Simulation summary

When cubic CaYCuAl in F-43m, cubic (constrained to the CaYCuGa lattice) is calculated with DFT (PBEsol), the density of states N(E) averaged over approximately E_F ± 0.2 eV is 0.617 states/eV per atom, the average v_F is 4.542 10⁵ m/s, the polarization-averaged intraband plasma energy is 4.604 eV and the ρ_0λ averaged over transport directions is 12.03 10⁻¹⁶ Ω m². We ran HSE06 hybrid DFT on tetragonal TiNb2N in P4/nmm, tetragonal and found that its density of states N(E) averaged over approximately E_F ± 0.2 eV is 0.474 states/eV per atom. We ran HSE06 hybrid DFT on monoclinic PtGaF6 in C2/m, monoclinic (remark: doubtful: the average over energy may be far from the value at the Fermi level itself, and can even change the other way) and found that its density of states N(E) averaged over approximately E_F ± 0.2 eV is 0.602 states/eV per atom. We ran OFR2 on orthorhombic Hf2CrN3 in Immm, orthorhombic (-1.5% (001) biaxial strain) and found that its density of states N(E) averaged over approximately E_F ± 0.2 eV is 0.265 states/eV per atom, its DOS spin polarization near E_F is -20.38 % and its largest atomic spin magnetic moment is 2.589 μ_B. When tetragonal ScCoFeGe2 in I-4m2, tetragonal (-0.75% (001) biaxial strain) is calculated with r2SCAN+rVV10, the density of states N(E) averaged over approximately E_F ± 0.2 eV is 0.537 states/eV per atom, the E_strain is 1.462 meV per atom and the mean biaxial stress (tension positive) is -1.977 GPa. We ran SCAN on orthorhombic VW in Cmmm, orthorhombic (constrained to the TaW lattice) and found that its density of states N(E) averaged over approximately E_F ± 0.2 eV is 1.127 states/eV per atom and its average v_F is 4.127 10⁵ m/s. When MgRh2Zn in Fm-3m is calculated with DFT-LDA, the density of states N(E) averaged over approximately E_F ± 0.2 eV is 0.788 states/eV per atom and the average v_F is 4.750 10⁵ m/s. When tetragonal CaNi4GeP2 in P4/mmm, tetragonal is calculated with r2SCAN meta-GGA, the density of states N(E) averaged over approximately E_F ± 0.2 eV is 0.583 states/eV per atom. We ran r2SCAN meta-GGA on orthorhombic TiTaPd2Si2 in Amm2, orthorhombic and found that its density of states N(E) averaged over approximately E_F ± 0.2 eV is 0.682 states/eV per atom. We ran HSE06 hybrid DFT on tetragonal ZrAgGa2 in P4/mmm, tetragonal (-1.5% (001) biaxial strain) and found that its density of states N(E) averaged over approximately E_F ± 0.2 eV is 0.273 states/eV per atom, its average v_F is 7.892 10⁵ m/s, its E_strain is 4.726 meV per atom and its mean biaxial stress (tension positive) is -3.007 GPa. When rhombohedral AgErTe2 in R-3m, rhombohedral is calculated with PBEsol+SOC (remark: doubtful: the cells may be in different spin or electronic states, so their differences needn't come from the stated change), the density of states N(E) averaged over approximately E_F ± 0.2 eV is 2.003 states/eV per atom and the largest absolute orbital contribution to an atom's magnetic moment is 3.180 μ_B. When Sr3InO in Pm-3m is calculated with DFT (PBEsol), the density of states N(E) averaged over approximately E_F ± 0.2 eV is 0.978 states/eV per atom, the Voigt–Reuss–Hill shear modulus is 18.09 GPa, the Young's modulus E in the Hill approximation is 47.55 GPa, the single-crystal elastic constant C11 is 51.79 GPa, the single-crystal elastic constant C12 is 38.10 GPa and the single-crystal elastic constant C44 is 33.86 GPa. When tetragonal TaWPd2 in P4mm, tetragonal is calculated with DFT-LDA, the density of states N(E) averaged over approximately E_F ± 0.2 eV is 1.096 states/eV per atom and the average v_F is 2.692 10⁵ m/s. When cubic aluminum monoselenide in Fm-3m, cubic (constrained to the InSe lattice) is calculated with r2SCAN meta-GGA, the density of states N(E) averaged over approximately E_F ± 0.2 eV is 0.526 states/eV per atom and the average v_F is 7.558 10⁵ m/s. When tetragonal ZrNi6Al in P4/mmm, tetragonal (ε_biax = +3% in the (110) plane, all other strains zero) is calculated with vdW-DF-cx, the density of states N(E) averaged over approximately E_F ± 0.2 eV is 0.816 states/eV per atom. When trigonal YCu3As2 in P-3m1, trigonal (constrained to the YCu3P2 lattice) is calculated with revTPSS, the density of states N(E) averaged over approximately E_F ± 0.2 eV is 0.090 states/eV per atom. We ran HSE06 hybrid DFT on tetragonal Fe5Al4Si in P4/mmm, tetragonal (-1.5% (110) biaxial strain) (remark: doubtful: it relaxed to a cell whose proportions differ from the given one's by over 8%) and found that its density of states N(E) averaged over approximately E_F ± 0.2 eV is 0.254 states/eV per atom, its DOS spin polarization near E_F is 14.63 %, its largest atomic spin magnetic moment is 2.760 μ_B, its E_strain is 43.84 meV per atom and its mean biaxial stress (tension positive) is -4.428 GPa. We ran DFT (PBEsol) on cubic ScLaInSn in F-43m, cubic and found that its density of states N(E) averaged over approximately E_F ± 0.2 eV is 1.020 states/eV per atom, its average v_F is 3.206 10⁵ m/s, its polarization-averaged intraband plasma energy is 4.083 eV and its ρ_0λ averaged over transport directions is 14.98 10⁻¹⁶ Ω m². We ran r2SCAN meta-GGA on full-Heusler MnRh2Sb in Fm-3m, cubic and found that its density of states N(E) averaged over approximately E_F ± 0.2 eV is 0.708 states/eV per atom, its average v_F is 3.802 10⁵ m/s, its DOS spin polarization near E_F is -35.49 % and its largest atomic spin magnetic moment is 4.161 μ_B. We ran WC+SOC on tetragonal LaRhAu2 in I4/mmm, tetragonal and found that its density of states N(E) averaged over approximately E_F ± 0.2 eV is 0.222 states/eV per atom and its average v_F is 6.056 10⁵ m/s. When rhombohedral Al5N4 in R-3m, rhombohedral is calculated with r2SCAN+D3(BJ), the density of states N(E) averaged over approximately E_F ± 0.2 eV is 0.039 states/eV per atom. We ran AM05 on tetragonal Al5N4Sb in I-4m2, tetragonal and found that its density of states N(E) averaged over approximately E_F ± 0.2 eV is 0.234 states/eV per atom. We ran r2SCAN meta-GGA on InCu3O2 in R-3m and found that its density of states N(E) averaged over approximately E_F ± 0.2 eV is 0.056 states/eV per atom, its Voigt–Reuss–Hill shear modulus is 9.20 GPa, its Young's modulus E in the Hill approximation is 26.17 GPa, its single-crystal elastic constant C11 is 72.92 GPa, its single-crystal elastic constant C12 is 39.72 GPa and its single-crystal elastic constant C13 is 49.36 GPa. We ran SOGGA on orthorhombic V2W2CN3 in Pmm2, orthorhombic and found that its density of states N(E) averaged over approximately E_F ± 0.2 eV is 0.288 states/eV per atom.